Within TM, Al₃Mo₂ (I4/mmm, tetragonal) is found to have a calculated band gap of 0.00 eV. C₂₈H₁₂F₄N₄O₂S₂ (P1̄, triclinic) was studied in HSE06+D3(BJ), where its calculated band gap equals 0.75 eV. In₂NSn (P6₃/mmc, hexagonal) was studied in HSE06, where its calculated band gap equals 0.00 eV. Within evGW@r²SCAN, Al₂InN₄Y (P3m1, trigonal) (-3% equibiaxial strain in (0001)) is found to have a calculated band gap of 2.60 eV. CsS₄TlY₂ (P6̄m2, hexagonal) was studied in PBEsol, where its calculated band gap equals 1.63 eV. Be2Cd3Se4Te (Imm2) was studied in HSE06, where its calculated band gap equals 1.50 eV. Within HSE06, ordered Hg₀.₄Cd₀.₆S₀.₈Se₀.₂ (I4̄m2, tetragonal) is found to have a calculated band gap of 1.25 eV. Within LDA, CO (carbon monoxide) (Fm3̄m, cubic) is found to have a calculated band gap of 0.00 eV. Ga₂O₁₁Si₄ (P1̄, triclinic) was studied in v2-sregTM, where its calculated band gap equals 3.87 eV. LaCuO3 (Pm-3m) was studied in HSE12s, where its calculated band gap equals 0.00 eV. Within AM05, PbSnTe₂ (P4/mmm, tetragonal) (remark: doubtful: the gap is so narrow that the bands may be crossed or inverted) is found to have a calculated band gap of 0.04 eV. ordered Ta₀.₅Nb₀.₅W₀.₅Mo₀.₅ (F4̄3m, cubic) (uniaxially strained by +2.25% along [001], zero transverse strain) was studied in PBEsol, where its calculated band gap equals 0.00 eV. AsB₂P (R3m, rhombohedral) (-2.4% equibiaxial strain in (101̄0)) was studied in evGW@r²SCAN, where its calculated band gap equals 1.53 eV. AlIn₃N₃Sb (Pm, monoclinic) was studied in HSE06, where its calculated band gap equals 0.00 eV. BiSe2 (C2/m) was studied in rev-vdW-DF2, where its calculated band gap equals 0.58 eV. AgGa2PSe2 (I-4m2) (+1% biaxial strain in the (001) plane) was studied in WC (remark: doubtful: the gap is so narrow that the bands may be crossed or inverted), where its calculated band gap equals 0.10 eV.